First-principles data

When an O atom (neighbours Zn at 1.90 Å (which has 4 O), Zn at 2.04 Å (4 O), In at 2.14 Å (5 O), In at 2.39 Å (6 O)) in amorphous In-Ga-Zn-O (In:Ga:Zn = 1:1:2) (quenched structure 8, no defects, broadening of 1 eV, energy axis shifted so the ZnO peak matches experiment) is calculated with LAK with a full core hole on r2SCAN geometries (remark: such values missed their lab check; a learned potential made the glass), the O K-edge XANES onset energy at σ = 0.25 Mb is 531.58 eV, the O K-edge XAS centroid (528–548 eV) is 538.35 eV, the energy position of peak 1 of 4 in the O K-edge X-ray absorption near-edge structure is 533.5 eV, the hν at the 2nd of 4 O K-edge absorption maxima is 537.0 eV, the O K-edge XANES peak position (peak 3 of 4) is 539.6 eV and the energy of the 4th of 4 peaks in the oxygen K-edge X-ray absorption spectrum is 541.8 eV.
When Pca2₁ ZrO2 with La on 6.25% and Nb on 6.25% of the cation sites ((001) film, 0% biaxial strain, Zr28La2Nb2O64 SQS cell, homogeneous polarization switching via Pbcm with O crossing the cation planes) is calculated with LDA (remark: not checked against measurements), the ferroelectric switching barrier is 121.6 meV per formula unit, the end-point energy difference of the switching path (final minus initial) at fixed dopant arrangement is 0.6 meV per formula unit and the P_s = ΔP/2 along the c axis is 67.6 μC/cm2.
We ran ωB97M-V//r2SCAN+rVV10 on the reaction O-H* + O-AlMeCl* → (O)2AlCl* + CH4 (later ligand exchange; following O-H* + AlMe2Cl → O-AlMeCl* + CH4; the grafted Al is bonded to one O and one OH of the surface) on hydroxylated hexagonal La2O3(0001), with 10.0 OH per nm² (1.20 nm² cell) (remark: not checked against measurements; includes a rearrangement after desorption) and found that its E_des of the gaseous product is -0.29 eV.
We ran r2SCAN on the nearest metal to an H on metal at interstitial H (charge -1) in amorphous In-Ga-Zn oxide (In:Ga:Zn = 3:1:1) (remark: such values missed their lab check, which had only other elements; a learned potential made the glass; some sites aren't minima in HSE06; some sites include a lasting rearrangement of the glass; most sites probably have a lower form) and found that its average absolute ¹¹⁵In quadrupole coupling constant C_Q over 18 sites occupied by In is 271 MHz, its ¹¹⁵In nuclear quadrupole coupling constant C_Q (absolute value, minimum over 18 indium sites) is 129 MHz, its unsigned quadrupolar coupling C_Q of the ¹¹⁵In nucleus, greatest value among 18 sites where the species is In is 434 MHz, its 1σ spread in the magnitude of C_Q(¹¹⁵In) across 18 In sites is 81 MHz, its ¹¹⁵In NQCC magnitude abs(C_Q), averaged over the 4 sites where it is bonded to 4 O and 1 H is 264 MHz and its ¹¹⁵In NQCC magnitude abs(C_Q), averaged over the 14 sites where it is bonded to 5 O and 1 H is 272 MHz.
When the reaction MoO2Br2* → MoO2Br* + Br* on Si-terminated tetragonal MoSi2(112) precovered with 6.5 CH3 per nm² (1.24 nm² cell) is calculated with harmonic transition-state theory on rev-vdW-DF2 (remark: this method missed its lab check on clean surfaces' barriers; the surface itself rearranges; the layer rearranges into a higher form than its reference, and a lower one may exist; it may split as it lands; the layer has a lower arrangement that the search missed; the saddle has no imaginary mode on a rigid slab; may include a further rebuilding of the surface; may be too fast, as any rise to the separated fragments isn't counted), the decadic logarithm of the forward rate coefficient in s⁻¹ at 200 °C is 8.0, the decadic logarithm of the forward rate coefficient in s⁻¹ at 300 °C is 8.8 and the decadic logarithm of the forward rate coefficient in s⁻¹ at 400 °C is 9.4.
We ran B3LYP-D4/C-PCM on the third transition state in the aqueous cleavage of the Si-O bond of SiF3-OSi(OH)3 (a cluster model of SiO2) by OH⁻ (6 further explicit waters, etchant at 1 mol/L, associative path; at this point: Si-O forms) and found that its interatomic distance r(Si-O) for the bond to the departing group is 1.697 Å, its magnitude of the imaginary wavenumber is 87 cm-1, its interatomic distance r(Si-O) for the developing bond is 2.924 Å and its angle between the forming bond and the leaving-group bond is 85 °.
When the aqueous cleavage of the Ge-Ge bond of GeH(GeH3)2-GeH3 (a cluster model of germanium) by acid hydrolysis with H3O⁺ (reactants plus 3 explicit H2O, etchant conc. 1 M, dissociative mechanism) is calculated with LC-ωPBE-D3(BJ)/SMD//B3LYP-D4 (remark: this method missed its lab check; the change with temperature is unreliable; ωB97M-V's barriers for Ge and SiGe are far above those from measured etch rates), the log10 of the per-bond transition state theory rate in s⁻¹ at 80 °C in 1 M etchant is -17.7 and the log10 of the per-bond transition state theory rate in s⁻¹ at 160 °C in 1 M etchant is -13.7.
We ran transition-state theory with Eckart tunneling on ωB97M-V//ωB97X-D3(BJ) on the reaction of Ta(CH3)3Cl2 with HI to form Ta(CH3)3ClI and HCl in the gas phase (remark: this method missed its lab check on rates) and found that its log10(k_∞/k_coll) at 100 °C is -13.9, its log10(k_∞/k_coll) at 200 °C is -11.8, its log10(k_∞/k_coll) at 300 °C is -10.4 and its log10(k_∞/k_coll) at 400 °C is -9.4.
When the Y_Hf–Cu_i pair in baddeleyite-type HfO2 (charge -1, spin 1/2, about C1 symmetry, nucleus: Cu with 3 O at 1.94 to 2.19 Å and 4 Hf at 2.57 to 2.75 Å, part of the defect and with the most spin) is calculated with PBEsol on HSE06 geometries (remark: this charge is never the stable one), the Voronoi spin population of the atom is 0.256 electrons.
We ran LAK on r2SCAN geometries on a Ga atom (bonded to 4 O; 3.76 Å from the defect) at interstitial H (charge -1; as H on metal; nearest metals Ga at 1.7 Å, In at 2.1 Å, Ga at 2.5 Å, Ga at 3.1 Å and Ga at 3.4 Å) in amorphous In-Ga oxide (In:Ga = 1:2) (remark: such values missed their lab check; a learned potential made the glass; usually not the lowest form at this charge; the sign means little, as η is near 1) and found that its ⁷¹Ga quadrupolar coupling constant C_Q is 11.9 MHz.
We ran r2SCAN+rVV10 with HSE06 band edges on the point defect Se_Te in Bi3SbTe6 [#166] (chemically ordered alloy, 3a site, 6 Bi neighbors, mean bond length 3.26 Å, elemental reservoirs) (remark: not checked against measurements) and found that its formation energy with the Fermi level at midgap is -0.27 eV and its lowest-formation-energy charge state at midgap is 0.00 e.
We ran r2SCAN+rVV10 with HSE06 band edges on the point defect Zr_Mg in ordered Mg0.75Cd0.25Te [#215] (alloy with ordered site occupancies) (remark: such peaks were too low in GaN) and found that its peak emission energy E_em for electron capture at charge +2 (if radiative) is 1.37 eV.